| compound | space group | case | expt. | theory | remark | result |
|---|---|---|---|---|---|---|
| InAl₄Te₇ | No. 31 | - | - | DFT (r2SCAN) | - | calculated widest gap in the density of states around EF 1.770 eV; calculated energy gap between occupied and unoccupied states 0.000 eV |
| beta-Sr2SiO4 | P21/c | Ru substituting for Si, 1 in 4 | - | hybrid DFT (HSE06) | doubtful | calculated widest gap in the density of states around EF 2.692 eV |
| α-boron | No. 166 | substitutional Cr (7-fold site), 1 out of 48 | undoped B (phase not stated): band gap 1.55 eV (298 K) | hybrid DFT (HSE06) | - | calculated widest gap in the density of states around EF 1.995 eV; calculated energy gap between occupied and unoccupied states 1.995 eV; total magnetization of the cell 3 Bohr magnetons; largest atomic spin magnetic moment 2.819 Bohr magnetons |
| SrCa4O5 | C2/m | - | - | AM05 | - | calculated widest gap in the density of states around EF 3.479 eV; calculated energy gap between occupied and unoccupied states 3.479 eV |
| BaSn₂O₃ | No. 52 | - | - | M06-SX | - | calculated widest gap in the density of states around EF 1.716 eV; calculated energy gap between occupied and unoccupied states 1.716 eV |
| AgBiF4 | I41md | Pb substituting for Bi, 1 in 4 | - | hybrid DFT (HSE06) | - | calculated widest gap in the density of states around EF 3.156 eV; calculated energy gap between occupied and unoccupied states 1.255 eV; total magnetization of the cell 1 Bohr magnetons; largest atomic spin magnetic moment 0.585 Bohr magnetons |
| Ge₂As₂Te₅ | No. 164 | substitutional Cd impurity at the Ge site, Cd doping level: 12.5% | - | r2SCAN0 | - | calculated widest gap in the density of states around EF 1.255 eV; calculated energy gap between occupied and unoccupied states 1.255 eV |
| Cd₆SSe₃Te₂ | No. 6 | substitutional Bi impurity at the Te site (site 1 of 2), 1 out of 8 | - | M08-SO | doubtful: the run may have ended in a false, metastable or unconverged electronic or spin state | calculated widest gap in the density of states around EF 1.532 eV; calculated energy gap between occupied and unoccupied states 1.532 eV; total magnetization of the cell 3 Bohr magnetons; largest atomic spin magnetic moment 0.621 Bohr magnetons |
| ordered Cs₀.₅Rb₀.₅Au | No. 225 | - | - | WC | - | calculated widest gap in the density of states around EF 0.585 eV; calculated energy gap between occupied and unoccupied states 0.585 eV |
| ordered CuAlSe₁.₅Te₀.₅ | No. 5 | substitutional Ag impurity at the Cu site, Ag doping level: 12.5% | - | hybrid DFT (HSE06) | - | calculated widest gap in the density of states around EF 2.101 eV; calculated energy gap between occupied and unoccupied states 2.101 eV |
| Sc4In3AlN8 | Pm | neutral Al-on-In antisite (site 2 of 3), 32-atom cell | - | hybrid DFT (HSE06) | - | calculated widest gap in the density of states around EF 2.187 eV; calculated energy gap between occupied and unoccupied states 2.187 eV |
| Na₂ZnSn₂S₆ | No. 43 | - | band gap 2.71 eV (orthorhombic) | vdW-DF2 | - | calculated widest gap in the density of states around EF 1.662 eV; calculated energy gap between occupied and unoccupied states 1.662 eV |